[HSE06] GaN (gallium nitride), copper atom occupying a gallium lattice site (Cu(Ga)), charge 0, spin 1, about Cs symmetry, nucleus: Ga with 4 N at 1.94 to 1.95 Å, 3.23 Å from the atom with the most spin, mean of 2 alike: quadrupole coupling eQVzz/h of ⁶⁹Ga = -3.67 MHz, field-gradient asymmetry η = 0.67, net spin on the atom (in its Voronoi cell) = 0.000 electrons, net s spin on the atom (in its PAW sphere) = -0.003 electrons, net p spin on the atom (in its PAW sphere) = -0.003 electrons, net d spin on the atom (in its PAW sphere) = 0.005 electrons